compound & system & theory & electronic density of states near the Fermi level (within about 0.4 eV) [states/eV per atom] \\
\hline
6R-TaS2 & Pt on the Ta site (site 1 of 2), substitution level 1/8 & r2SCAN+D3(BJ) & 0.505 \\